Calculated properties

Ag in place of one Sc atom in the top plane of the Sc-terminated ScSi(010) surface (axes c < a < b) was studied in rev-vdW-DF2, where its height of Ag above the clean surface's top atoms equals -0.14 Å, its displacement of Ag from the lattice site equals 0.14 Å, its distance from Ag to the nearest Si equals 2.73 Å, its distance from Ag to the nearest Sc equals 3.09 Å, its Bader charge of Ag equals -0.19 e and its largest displacement of a host atom equals 0.04 Å.